Calculated properties

Si dangling bond (backed by three O) with Al in place of the Si near the interface of SiO2 on Si0.75Ge0.25(110) strained to Si, at a depth of 4.3 Å in amorphous SiO2 from interface 2 by hybrid DFT (HSE06) (remark: one site in one model; shallow levels aren't counted) => stable charge across the gap of Si0.75Ge0.25 0.00 e
In on Si's site near the interface of pseudomorphic Si0.75Ge0.25 on Si(001), 3.4 Å into the Si0.75Ge0.25 from interface 1 by TASK (remark: one site in one model; shallow levels aren't counted) => stable charge across the gap of Si0.75Ge0.25 -1 e